DFT results

crystal; method; remark; surface reaction energy ΔE, each adsorbate in its own cell [eV]
the reaction CH3C(CH2)OH* → CH3C(CH)OH* + H* on Ru(0001); rev-vdW-DF2; not checked against measurements; -0.41
elementary step CH₃C(CH₃)N* + O* → CH₃C(CH₂)N* + OH* on Mo(321); r2SCAN+rVV10//rev-vdW-DF2; not checked against measurements; -0.03